{"formula": "WTe₂", "case": "nanosheet, in-plane uniaxial ε = +2%, ⊥ shortest lattice translation", "xc": "MACE-MPA-0 (machine-learned potential)", "E(ε) − E(0) [meV/atom]": 3.954, "σ2D (uniaxial, tensile positive) [N/m]": 1.713}
{"formula": "InGaAl2O6", "sg": "R3", "case": "-3.6% biaxial strain in the (10-10) plane", "xc": "DFT-PBEsol", "E(ε) − E(0) [meV/atom]": 31.95, "average in-plane stress (σxx + σyy)/2 (tensile > 0) [GPa]": -14.53}
{"formula": "hexagonal La₂O₂S", "case": "under biaxial strain of +2.4% in the (10-10) plane", "xc": "SevenNet-0 (machine-learned potential)", "E(ε) − E(0) [meV/atom]": 9.962, "average in-plane stress (σxx + σyy)/2 (tensile > 0) [GPa]": 3.280}
{"formula": "Sn2SSe", "sg": "R-3m", "case": "-3% biaxial strain in the (10-10) plane, other dimensions held", "xc": "DFT-PBE", "E(ε) − E(0) [meV/atom]": 19.26, "average in-plane stress (σxx + σyy)/2 (tensile > 0) [GPa]": -4.058}
{"formula": "KY2AgO4", "sg": "C2/m", "case": "-2.4% biaxial strain in the (010) plane, other dimensions held", "xc": "DFT-PBEsol", "E(ε) − E(0) [meV/atom]": 13.44, "average in-plane stress (σxx + σyy)/2 (tensile > 0) [GPa]": -6.110}
{"formula": "Sc2AlGaO6", "sg": "R3", "case": "+2.4% biaxial strain in the (0001) plane", "xc": "DFT-PBEsol", "E(ε) − E(0) [meV/atom]": 14.79, "average in-plane stress (σxx + σyy)/2 (tensile > 0) [GPa]": 9.840}
{"formula": "YSc₂In₃N₆", "sg": "C2/m", "case": "under biaxial strain of +1% in the (010) plane", "xc": "DFT-PBEsol", "E(ε) − E(0) [meV/atom]": 2.628, "average in-plane stress (σxx + σyy)/2 (tensile > 0) [GPa]": 3.775}
{"formula": "orthorhombic perovskite BaTiO₃", "case": "under biaxial strain of +2.4% in the (100) plane", "xc": "rigid-ion Morse (force field)", "remark": "doubtful", "E(ε) − E(0) [meV/atom]": 8.849, "average in-plane stress (σxx + σyy)/2 (tensile > 0) [GPa]": 4.476}
{"formula": "TaNbRu6", "sg": "P4/mmm", "case": "-0.8% biaxial strain in the (001) plane", "xc": "DFT (LDA)", "remark": "doubtful", "E(ε) − E(0) [meV/atom]": 2.418}
{"formula": "WMoS4", "case": "sheet, +1.5% biaxial strain in its plane", "xc": "rev-vdW-DF2", "E(ε) − E(0) [meV/atom]": 7.042, "average in-plane stress (tensile positive) [N/m]": 2.503}
{"formula": "27R-SiC", "case": "under uniaxial strain of +2% in the [1-100] direction", "xc": "EDIP (force field)", "E(ε) − E(0) [meV/atom]": 4.835, "uniaxial stress (tension positive) [GPa]": 7.436}
{"formula": "In₃GaTe₂Se₂", "sg": "C2", "case": "under uniaxial strain of -2.4% in the [001] direction", "xc": "DFT-r2SCAN", "E(ε) − E(0) [meV/atom]": 2.739, "uniaxial stress (tension positive) [GPa]": -1.156}
{"formula": "MgCd2ZnO4", "sg": "P3m1", "case": "-1.2% biaxial strain in the (10-10) plane", "xc": "DFT-PBE", "E(ε) − E(0) [meV/atom]": 1.616, "average in-plane stress (σxx + σyy)/2 (tensile > 0) [GPa]": -1.537}
{"formula": "Sn₂GeSi", "sg": "P-4m2", "case": "(001) in-plane biaxial strain of +1%, no out-of-plane cell relaxation", "xc": "PBE+D3(BJ)", "E(ε) − E(0) [meV/atom]": 2.007, "average in-plane stress (σxx + σyy)/2 (tensile > 0) [GPa]": 1.120}
{"formula": "BaCaSb₄O₁₂", "sg": "P-31m", "case": "under biaxial strain of -1.6% in the (0001) plane", "xc": "DFT-PBEsol", "E(ε) − E(0) [meV/atom]": 6.914, "average in-plane stress (σxx + σyy)/2 (tensile > 0) [GPa]": -4.582}
{"formula": "BaSr₂O₃", "sg": "P-3m1", "case": "under uniaxial strain of -3% in the [0001] direction", "xc": "rigid-ion Morse (force field)", "E(ε) − E(0) [meV/atom]": 3.177, "uniaxial stress (tension positive) [GPa]": -1.780}
{"formula": "HgZn₂SeTe₂", "sg": "P3m1", "case": "under biaxial strain of +1.5% in the (10-10) plane", "xc": "DFT-r2SCAN", "E(ε) − E(0) [meV/atom]": 3.422, "average in-plane stress (σxx + σyy)/2 (tensile > 0) [GPa]": 1.256}
{"formula": "CdMg₄O₅", "sg": "I-4m2", "case": "(001) in-plane biaxial strain of +1.6%, no out-of-plane cell relaxation", "xc": "DFT-r2SCAN", "E(ε) − E(0) [meV/atom]": 4.862, "average in-plane stress (σxx + σyy)/2 (tensile > 0) [GPa]": 3.904}
{"formula": "BaSrTa2O6", "sg": "P4/mmm", "case": "+0.8% uniaxial strain along [100]", "xc": "DFT-PBE", "E(ε) − E(0) [meV/atom]": 0.688, "uniaxial stress (tension positive) [GPa]": 2.072}
{"formula": "MgZnHf₂O₆", "sg": "R3", "case": "under biaxial strain of -0.8% in the (0001) plane", "xc": "DFT-PBEsol", "E(ε) − E(0) [meV/atom]": 1.899, "average in-plane stress (σxx + σyy)/2 (tensile > 0) [GPa]": -3.115}
{"formula": "In₃AlP₄", "sg": "R3m", "case": "under biaxial strain of +2% in the (0001) plane", "xc": "DFT-PBEsol", "E(ε) − E(0) [meV/atom]": 8.538, "average in-plane stress (σxx + σyy)/2 (tensile > 0) [GPa]": 2.789}
{"formula": "Ru₂PtAg", "sg": "P3m1", "case": "under biaxial strain of -1.5% in the (0001) plane", "xc": "DFT-r2SCAN", "remark": "doubtful", "E(ε) − E(0) [meV/atom]": 11.63}
{"formula": "trigonal Te", "case": "uniaxial strain ∥ [1-100]: +1.6%, transverse dimensions constant", "xc": "SevenNet-l3i5 (machine-learned potential)", "E(ε) − E(0) [meV/atom]": 0.761, "uniaxial stress (tension positive) [GPa]": 0.413}
{"formula": "AlAs", "case": "uniaxial strain ∥ [111]: -3%, transverse dimensions constant", "xc": "r2SCAN+D4", "E(ε) − E(0) [meV/atom]": 10.28, "uniaxial stress (tension positive) [GPa]": -4.886}
{"formula": "CoNi₂Si₆", "sg": "Immm", "case": "(001) in-plane biaxial strain of -2.4%, no out-of-plane cell relaxation", "xc": "GFN1-xTB (tight binding)", "E(ε) − E(0) [meV/atom]": 13.78, "average in-plane stress (σxx + σyy)/2 (tensile > 0) [GPa]": -7.146}
{"formula": "InAlPAs", "sg": "R3m", "case": "under biaxial strain of +3% in the (0001) plane", "xc": "DFT-PBEsol", "E(ε) − E(0) [meV/atom]": 18.25, "average in-plane stress (σxx + σyy)/2 (tensile > 0) [GPa]": 3.887}
{"formula": "InSb", "case": "under uniaxial strain of +2% in the [001] direction", "xc": "PBE+D3(BJ)", "E(ε) − E(0) [meV/atom]": 1.518, "uniaxial stress (tension positive) [GPa]": 0.731}
{"formula": "PbBrI", "sg": "P3m1", "case": "under biaxial strain of +1.6% in the (0001) plane", "xc": "r2SCAN+rVV10", "E(ε) − E(0) [meV/atom]": 1.715, "average in-plane stress (σxx + σyy)/2 (tensile > 0) [GPa]": 0.468}
{"formula": "MnCoNi6", "sg": "P4/mmm", "case": "-0.8% biaxial strain in the (001) plane", "xc": "optB88-vdW", "remark": "doubtful: it includes the strain energy of another functional's geometry", "E(ε) − E(0) [meV/atom]": 5.275}
{"formula": "W₂Si₃C₅", "sg": "I-4m2", "case": "under biaxial strain of -3% in the (001) plane", "xc": "PET-OMAD-S (machine-learned potential)", "E(ε) − E(0) [meV/atom]": 20.35, "average in-plane stress (σxx + σyy)/2 (tensile > 0) [GPa]": -10.12}
{"formula": "BN", "sg": "Fmm2", "case": "under biaxial strain of -3.6% in the (010) plane", "xc": "rev-vdW-DF2", "E(ε) − E(0) [meV/atom]": 86.33, "average in-plane stress (σxx + σyy)/2 (tensile > 0) [GPa]": -46.51}
{"formula": "MgZn₃O₄", "sg": "P-43m", "case": "under uniaxial strain of -3% in the [001] direction", "xc": "DFT-PBE", "E(ε) − E(0) [meV/atom]": 1.925, "uniaxial stress (tension positive) [GPa]": -1.531}